## SrLaFe2O6 (R32)
r²SCAN results
mean spins with what they induce (Fe): 4.34 μB

## europium digermanide (Cmmm)
r2SCAN+U results
mean spins with what they induce (Eu): 7.06 μB

## La3BeCrS7 (P63)
r²SCAN results
mean spins with what they induce (Cr): 2.87 μB

## Sc3TiCu4 (P4/mmm)
r²SCAN results
mean spins with what they induce (Ti): 1.06 μB

## NaNdFeWO6 (P21)
r2SCAN+U results
mean spins with what they induce (Fe): 4 μB

## ReTe2Cl12 (P-1)
r2SCAN+rVV10 results
mean spins with what they induce (Re): 3 μB

## Sr4CrMoO8 (C2/m)
r²SCAN results
mean spins with what they induce (Cr): 2.79 μB
mean spins with what they induce (Mo): 0.97 μB

## TiCoIrSi (F-43m)
r²SCAN results
mean spins with what they induce (Co): 1.99 μB

## CoAs2Te2O10 (P-1)
r2SCAN+U results
mean spins with what they induce (Co): 3 μB

## LiVO(PO4)·2H2O (Cmce)
r2SCAN+U results
mean spins with what they induce (V): 1 μB

## rubidium iron molybdate (P-3m1)
r2SCAN+U results
mean spins with what they induce (Fe): 5 μB

## TaFe2Al5 (I4/mmm)
r²SCAN results
mean spins with what they induce (Fe): 1.82 μB